{"compound": "MnFeB2", "space_group": "Amm2", "method": "DFT-r2SCAN", "root-mean-square displacement of manganese atoms along a at 298 K [angstrom]": 0.053, "√⟨u_b²⟩ of Mn at 298 K [angstrom]": 0.052, "square root of the c-axis mean-square displacement (MSD) of Mn at 298 K [angstrom]": 0.049, "root-mean-square displacement of iron atoms along a at 298 K [angstrom]": 0.054, "√⟨u_b²⟩ of Fe at 298 K [angstrom]": 0.055, "square root of the c-axis mean-square displacement (MSD) of Fe at 298 K [angstrom]": 0.050}